Simulation summary

Q: What does HISS give for oxygen vacancy in amorphous In–Ga–O (In:Ga = 1:5) (32 potential electron traps sampled, Fermi level at the conduction band bottom) (remark: a learned potential made the glass; not checked against measurements)?
A: The proportion of sites with a stable charge of 0 is 97 % and the proportion of sites with a stable charge of +2 is 3 %.

Q: What does HSE06 give for N migration by the interstitial mechanism in wurtzite ZnO (P63mc) (path: the lowest for long-range travel, charge +1) (remark: a rival form or path lies close; not checked against measurements)?
A: The migration volume (positive if pressure raises the barrier) is -3.7 Å3.

Q: What does rev-vdW-DF2 give for triniobium octachloride (P-3m1, no. 164) (remark: open d shells are described poorly without a U)?
A: The cell volume per atom is 22.1 Å³ per atom.

Task: estimate the r2SCAN+rVV10 result for single Re adatom on a free-standing h-BN monolayer containing a single B vacancy (at its landing site).
Answer: QTAIM charge of Re 1.29 e, site-projected moment of Re (Hirshfeld scheme) 1.53 Bohr magnetons, total spin moment M_tot 2 Bohr magnetons and shortest Re-N distance 1.89 Å

Task: estimate the r2SCAN on r2SCAN+rVV10 geometries result for a surface Ru atom (bonded to 9 Ru, and to Ru of the adsorbate; level with the adsorbate-free surface's top heavy atom) beside intact adsorbed RuCp2 on clean Ru(0001) surface (coverage 0.99 × 10¹⁴ cm⁻²) (remark: partly dissociated, with a bond stretched by over 18%; at best metastable, as a reacted form is lower).
Answer: Ru Bader charge (ground state) 0.01 e and final-state partial charge on Ru from Bader analysis, including the charge of the core hole -0.27 e

Task: estimate the RPBE on rescaled r2SCAN geometries result for the interstitial-interstitial F–O complex in copper dialuminide (I4/mcm, no. 140) (θ-phase supercell with 96 lattice sites) (remark: not checked against measurements; only an order of magnitude, with no vibrational entropy).
Answer: log₁₀ Keq for the pairing reaction X + Y ⇌ XY at 100 °C (dilute limit, concentrations normalized per host atom) 4.5 and log₁₀ Keq for the pairing reaction X + Y ⇌ XY at 400 °C (dilute limit, concentrations normalized per host atom) 2.8

Q: What does r2SCAN on HSE06 geometries give for O-site N (N_{O}) in cubic yttrium sesquioxide (charge 0, spin 1/2, about C1 symmetry, nucleus: O with 4 Y at 2.26 to 2.33 Å, 3.04 Å from the atom with the most spin)?
A: The ¹⁷O nuclear quadrupole coupling e²Qq/h is 0.77 MHz and the atomic spin population (Voronoi partitioning) is 0.032 electrons.

Task: estimate the r2SCAN result for the C-Te pair (C_{Si}–Te_{Si}) in elemental silicon-I (charge +1, C3v symmetry, local vibrational mode: the only one, 2-fold degenerate).
Answer: kinetic energy distribution (KED) fraction for the C atom in the defect 0.80, fraction of the mode's kinetic energy on a Si atom 1.92 Å from the defect's C atom (largest fraction among 3 such atoms) 0.07, squared amplitude of the normalized mass-weighted eigenvector on a Si atom 1.92 Å from the defect C, 2nd largest of 3 such values 0.07 and fraction of the mode's kinetic energy on a Si atom 1.92 Å from the defect's C atom (3rd largest fraction among 3 such atoms) 0.06